According to PET-OMAD-S (machine-learned potential), monoclinic AlNbO$_4$ has an average volume per atom of 11.8 Å³/atom.

According to PBEsol, intermetallic AgAuPdSn (P3m1) has an average volume per atom of 18.0 Å³/atom.